DFT results

| Crystal | System | Method | Remark | Initial-state part of the Mo 3d5/2 shift (relative to Mo bonded to 2 O and 2 Cl in gaseous MoO2Cl2) [eV] |
|---|---|---|---|---|
| clean InP(110) surface | Mo atom (bonded to 2 O and 2 Cl, and to P of the surface) of intact adsorbed MoO2Cl2, at a coverage of 0.68/nm² | r2SCAN ΔSCF on r2SCAN+rVV10 geometries | not checked against measurements; less sure for a transition metal in a compound | -0.11 |